DFT results

## AlTe₃ in #164
r2SCAN+D4 results
layer exfoliation energy: 12.1 meV/Å²

## PdInTe4 in C2/c
r2SCAN+rVV10 results
layer exfoliation energy: 34.7 meV/Å²
exfoliation energy without dispersion correction: 18.4 meV/Å²

## Ta₁₄S₂₉ in #1
r2SCAN+rVV10 results
layer exfoliation energy: 14.7 meV/Å²

## CoO₂ in #162
r2SCAN+U+rVV10 results
layer exfoliation energy: 16.1 meV/Å²

## α-GaGeTe
r2SCAN+D4 results
layer exfoliation energy: 14.0 meV/Å²

## Mg₂Nb₂CSe₂Cl₂ in #164
optB86b-vdW results
layer exfoliation energy: 17.9 meV/Å²

## Co3Se4 in P-3m1
r2SCAN+rVV10 results
layer exfoliation energy: 35.9 meV/Å²
exfoliation energy without dispersion correction: 12.2 meV/Å²

## BiS₂ in #12
r2SCAN+rVV10 results
layer exfoliation energy: 28.4 meV/Å²
exfoliation energy without dispersion correction: 12.9 meV/Å²